Within MACE-MPA-0 (machine-learned potential), Zr on the Gd site in tetragonal GdAg2 (I4/mmm) (1 out of 9) is found to have an energy of substitution of 0.92 eV. O on the Se site (site 3 of 3) in wurtzite-stannite MgCu2SiSe4 (1 out of 16) was studied in HSE06 hybrid DFT, where its calculated maximum bandgap in the neighbourhood of the Fermi energy equals 2.010 eV and its calculated occupied-unoccupied gap equals 2.010 eV. Within revTPSS, Mg2PtSn (P4/mmm) is found to have a density of states within about 0.4 eV of the Fermi energy of 0.360 states/eV per atom. A (0 1 0) slab of monoclinic Y2Rh2Zn (C2/c) (10.6 Å thick film) was studied in r2SCAN meta-GGA, where its surface energy σ equals 1.48 J m⁻².